* NbW<sub>3</sub>Ni<sub>4</sub>Ge<sub>4</sub> (Pm): WC density of states within about 0.4 eV of the Fermi energy 0.475 states/eV per atom
* In<sub>2</sub>GaTe<sub>2</sub>Se (I4mm), neutral Se-on-Ga antisite defect (Se<sub>Ga</sub>), 30 atoms per supercell, pure elements as reference: r2SCAN formation energy E<sub>f</sub> 0.74 eV
* TiTa<sub>2</sub>Mo<sub>3</sub> (P4/mmm), (110) facet, 4.5 Å thick: r2SCAN surface energy σ 2.69 J/m²
* Co<sub>3</sub>CuAl<sub>4</sub> (P4/mmm), (110) facet, 4.0 Å thick: r2SCAN work function φ 4.79 eV